First-principles data

Formula	Space group	Case	Theory	Remark	Average outward relaxation of the first-neighbor shell around the defect [angstrom]	Largest host-atom relaxation distance [angstrom]
HfCoAl2	P4/mmm	neutral Co vacancy, 32-atom cell	DFT-r2SCAN	doubtful	-0.040	0.082